First-principles data

formula; system; method; remark; isotropic ⁶⁹Ga hyperfine coupling a [MHz]; axial ⁶⁹Ga hyperfine coupling b (A∥ = a + 2b) [MHz]
wurtzite GaN; zinc-on-gallium substitution neighboring a cadmium-on-gallium substitution, charge 0, spin 1, about C1 symmetry, nucleus: Ga with 4 N at 1.94 to 1.95 Å, 4.77 Å from the atom with the most spin; r²SCAN on HSE06 geometries; "the isotropic part lacks core polarization; in a test radical the isotropic part was over 25% off the all-electron value"; -29.7; 0.50